When MgPdAg (space group No. 164) is calculated with r2SCAN, the crystal density is 8.06 g/cm3, the signed distance to the hull of all other phases (positive above) is 75 meV per atom, the cohesive energy is 3.30 eV per atom and the DOS at E_F is 0.33 per eV per atom. When FeSnTe2 (space group P-1) is calculated with PBE, the crystal density is 5.60 g/cm3, the signed distance to the hull of all other phases (positive above) is 73 meV per atom and the cohesive energy is 3.36 eV per atom. When LiYSb (space group No. 194) is calculated with r2SCAN, the volume is 22.5 Å³ per atom. We ran r2SCAN on thiospinel NiFe2S4 and found that its total magnetic moment per atom is 0.00 μB per atom.